Computed values

* ordered In₀.₇₅Al₀.₂₅Sb (Pmm2): RPBE average volume per atom 36.1 Å3/atom